Computed values

compound, case, functional, remark, result
3C-silicon carbide, Pd_i defect, r2SCAN with HSE06 band edges, a lower state may be missing, "0–0 transition energy for hole capture starting from charge state 0 1.13 eV; relaxation energy E_rel (hole capture, initial charge 0) 0.68 eV; avg. phonon energy (h⁺ capture at q = 0) 34 meV; S (Huang–Rhys, lower bound) for h⁺ capture at q = 0 19.8; classical barrier ΔEb for non-radiative hole capture in the 0 charge state 0.07 eV"
the gas-phase dissociative ionization e⁻ + RhCl2(NH2) → RhCl(NH2)⁺ + Cl + 2 e⁻, -, ωB97M-V//ωB97X-D3(BJ), not checked against measurements; a ground state's spin is unsure, minimum energy thermochemically required for the reaction at 0 K 11.44 eV